DFT results

Q: What does rev-vdW-DF2//r2SCAN+rVV10 give for the reaction HF(g) → F(surface) + 1/2 H2(g) on rearranged form of bare C54-TiSi2(001), after adsorbing 3.8 F per nm² (1.57 nm² cell) (remark: not checked against measurements; a rebuilt layer, which a real surface needn't reach)?
A: The mean reaction energy (from zero up to this coverage) is -1.75 eV.

Q: What does r2SCAN+rVV10 give for the reaction 1/2 N2(g) → N(surface) on Nb(110) surface carrying 4.3 adsorbed nitrogen atoms per nm², with no termination before adsorption (0.92 nm² cell) (remark: this method missed its lab check)?
A: The mean reaction energy (from zero up to this coverage) is -3.08 eV and the mean reaction energy (from 3.3 per nm² up to this coverage) is -2.96 eV.

Task: estimate the r2SCAN+rVV10 result for the reaction S(g) → S(surface) on S/Ge(100), coverage 1.6 S nm⁻², adsorbed on the clean p(2×2) buckled-dimer reconstruction (1.28 nm² cell) (remark: this method missed its lab check on metals; a rebuilt layer, which a real surface needn't reach).
Answer: mean reaction energy (from zero up to this coverage) -4.16 eV

Q: What does r2SCAN+rVV10 give for the reaction I(g) → I(surface) on initially clean Si(111)-(2×2) adatom–rest-atom surface after adsorption of 7.8 I atoms per nm² (1.53 nm² cell) (remark: this method missed its lab check on metals; a rebuilt layer, which a real surface needn't reach)?
A: The mean reaction energy (from zero up to this coverage) is -2.75 eV.

Q: What does rev-vdW-DF2//r2SCAN+rVV10 give for the reaction O(surface) + F2(g) → 2 F(surface) + 1/2 O2(g) on tetragonal SrTiO$_{3}$(001) with SrO termination, initially bare, after exchange of 0.8 O/nm², each for 2 F (1.21 nm² cell) (remark: not checked against measurements)?
A: The mean reaction energy (from zero up to this coverage) is -5.57 eV.

Task: estimate the r2SCAN+rVV10 result for the reaction HBr(g) → Br(surface) + 1/2 H2(g) on initially bare Mo(100), after adsorbing 15.2 Br per nm² (0.79 nm² cell) (remark: this method missed its lab check; a rebuilt layer, which a real surface needn't reach; r2SCAN+rVV10's magnetism here may be an artefact).
Answer: mean reaction energy (from zero up to this coverage) -1.44 eV

Q: What does RPBE//r2SCAN+rVV10 give for the reaction 1/2 I2(g) → I(surface) on initially bare 4H-SiC(11$\bar{2}$0) after adsorption of 3.7 I per nm² (1.07 nm² cell) (remark: r2SCAN+rVV10 missed its lab check on metals)?
A: The mean reaction energy (from zero up to this coverage) is -0.94 eV and the mean reaction energy (from 1.9 per nm² up to this coverage) is -0.92 eV.

Task: estimate the RPBE//r2SCAN+rVV10 result for the reaction 1/2 Br2(g) → Br(surface) on Ir(100) surface carrying 0.9 adsorbed bromine atoms per nm², with no termination before adsorption (1.18 nm² cell) (remark: r2SCAN+rVV10 missed its lab check).
Answer: mean reaction energy (from zero up to this coverage) -1.47 eV